Calculations on phenol adsorbed on Si(100)-(2×1), with one Cl on each dimer atom (associative (non-dissociative) adsorption at 0.85 nm⁻²) with rev-vdW-DF2//r2SCAN+rVV10 (remark: not checked against measurements) yield an adsorption energy (negative if bound) of -0.31 eV.

With HSE06-D3//r2SCAN+rVV10, we obtain for Si(nPr)(OMe)3 adsorbed on bare α-MoO3(010) (coverage 0.77 per nm², intact) (remark: not checked against measurements; at best metastable, as a reacted form is lower in r2SCAN+rVV10) an adsorption energy (negative if bound) of -0.58 eV.

With RPBE//rev-vdW-DF2, we obtain for the SiH3CH3/TiSi(210) adsorption system (Si-terminated surface, crystal axes chosen so that b < c < a) (remark: the same calculation in rev-vdW-DF2 missed its lab check) an adsorption energy (negative if bound) of -0.38 eV and a formation energy (against CH4(g), SiH4(g) and H2(g)) of -0.05 eV.

With r2SCAN+rVV10, we obtain for N2H4 adsorbed on the bare (0001) facet of Ru (associative (non-dissociative) adsorption at 0.99 nm⁻²) (remark: this method missed its lab check) an adsorption energy (negative if bound) of -1.90 eV.

Calculations on NMe3 adsorbed on bare Mo(110) (associative (non-dissociative) adsorption at 0.89 nm⁻²) with r2SCAN+rVV10 (remark: this method missed its lab check) yield an adsorption energy (negative if bound) of -1.35 eV.

Calculations on Al(CH3CH(CH2)CH3)2(CH2CHCH2) adsorbed on Al/Ir-terminated IrAl(110) with RPBE//rev-vdW-DF2 (remark: the same calculation in rev-vdW-DF2 missed its lab check; a pose with a barely broken bond is lower; some starts fell apart, so it may be short-lived) yield an adsorption energy (negative if bound) of -0.46 eV and a formation energy (against Al(s), CH4(g) and H2(g)) of 9.67 eV.

With ωB97M-V//r2SCAN+rVV10, we obtain for XeF2 on the OH/H-terminated Si0.5Ge0.5(100) surface (OH on each dimer's Si, H on its Ge, on alternate sides of the row) (associative (non-dissociative) adsorption at 0.82 nm⁻²) (remark: not checked against measurements; one random arrangement of the alloy; at best metastable, as a reacted form is lower in r2SCAN+rVV10) an adsorption energy (negative if bound) of -0.45 eV.

With r2SCAN+rVV10, we obtain for NH3 adsorbed on the α-quartz SiO2(0001) surface bearing 9.7 F atoms per nm² (associative (non-dissociative) adsorption at 0.70 nm⁻²) (remark: not checked against measurements) an adsorption energy (negative if bound) of -0.67 eV.

Calculations on PtI2 adsorbed on Si-terminated PtSi(011) (axes b < a < c) with rev-vdW-DF2 (remark: this method missed its lab check) yield an adsorption energy (negative if bound) of -4.55 eV and a formation energy (against Pt(s), HI(g) and H2(g)) of -2.79 eV.

Calculations on CH4 adsorbed on the bare (110) facet of W (associative (non-dissociative) adsorption at 0.88 nm⁻²) with rev-vdW-DF2 (remark: the same calculation in r2SCAN+rVV10 missed its lab check) yield an adsorption energy (negative if bound) of -0.12 eV.

Calculations on RhCl(CO)2* on H-precovered Rh(111), 6.0 H nm⁻² (cell cross-section 1.01 nm^2) with r2SCAN+rVV10//rev-vdW-DF2 (remark: the same calculation in rev-vdW-DF2 missed its lab check on clean surfaces; the slab's lower magnetic state isn't used) yield an adsorption energy (negative if bound) of -3.90 eV and a change in adsorption energy from the clean surface (positive if weaker) of 0.24 eV.

Calculations on Al(Me-amd)(CH3)2 adsorbed on Al/Sc-terminated Al3Sc(111) (Me-amd: N,N'-dimethylacetamidinate) with optB88-vdW//rev-vdW-DF2 (remark: the same calculation in rev-vdW-DF2 missed its lab check) yield an adsorption energy (negative if bound) of -1.40 eV and a formation energy (against Al(s), CH4(g), NH3(g) and H2(g)) of 2.89 eV.